DFT results

tetragonal Pd-Zn compound Pd5Zn2 (I4/mmm, tetragonal) was studied in LDA, where its volume per atom equals 13.6 Å³/atom.

Within r2SCAN+rVV10, trigonal TlAlW2O8 (thallium aluminum tungsten oxide) (P-3m1, trigonal) is found to have a volume per atom of 16.1 Å³/atom.

Zr(TeO3)2 (Pa-3) was studied in PBE0, where its volume per atom equals 19.5 Å³/atom.

Hg4Ni4OF13 (F-43m) was studied in r²SCAN, where its volume per atom equals 12.9 Å³/atom.

Within r²SCAN, tetragonal Sc3C4 (scandium carbide) (P4/mnc, tetragonal) is found to have a volume per atom of 12.5 Å³/atom.

orthorhombic ZnSiAsP (I212121, orthorhombic) was studied in r²SCAN, where its volume per atom equals 20.1 Å³/atom.

Within r²SCAN, cubic Y4Rh7As6 (yttrium rhodium arsenide) (Im-3m, cubic) is found to have a volume per atom of 17.2 Å³/atom.

Within HSE06, orthorhombic BeAl2SnO6 (beryllium aluminum tin oxide) (Pnma, orthorhombic) is found to have a volume per atom of 9.2 Å³/atom.